CH<sub>3</sub>CH(CH<sub>3</sub>)CH<sub>2</sub>C(CH<sub>3</sub>)CH<sub>3</sub>/Ru(0001) was studied in rev-vdW-DF2, where its nearest surface Ru distance from adsorbate C equals 2.19 Å, its nearest surface Ru distance from adsorbate H equals 1.99 Å and its longest intra-adsorbate C-C bond length equals 1.54 Å.